DFT results

crystal & space group & theory & result \\
\hline
C$_{16}$H$_{14}$N$_4$OS & P$\bar{1}$, triclinic & r²SCAN+rVV10 shifted to the HSE06 gap & refractive index at 589 nm in a direction 40° from the a axis 1.74; n(589 nm) at 48° from c 1.92; index of refraction at 589 nm along a principal axis tilted 7° from b 1.95 \\
RaSrCo$_2$O$_6$ & Amm2, orthorhombic & r²SCAN+U & enthalpy of formation -1.89 eV per atom \\
Fr$_4$CuSb$_2$Cl$_{12}$ & C2/m, monoclinic & r²SCAN+rVV10 & volume 30.4 Å³ per atom \\
half-Heusler ZrCoBi & - & r2SCAN meta-GGA & energy offset between the first and second valence bands 0.00 eV \\
Ba$_2$Pd$_2$Ga & R$\bar{3}$m, rhombohedral & r²SCAN+rVV10 & width of the energy range where the principal components of Re ε differ in sign 0.00 eV; average imaginary part of the interband relative permittivity (800–2500 nm) 21 \\
Sc$_2$MgZn$_3$ & P$\bar{3}$m1, trigonal & r2SCAN meta-GGA & bulk modulus 75 GPa \\
Sc$_4$MgRhIr$_2$ & R$\bar{3}$m, rhombohedral & r2SCAN meta-GGA & bulk modulus 132 GPa \\
PbGa2UCl8 & P2/m, monoclinic & r²SCAN+rVV10 shifted to the HSE06 gap & refractive index extrapolated to infinite wavelength 1.91; clamped-ion dielectric permittivity ε(∞) 3.66; refractive index at 589 nm 1.98; long-wavelength Δn 0.123; birefringence at a wavelength of 589 nm 0.151; direct absorption onset at α = 1 μm⁻¹ 2.99 eV \\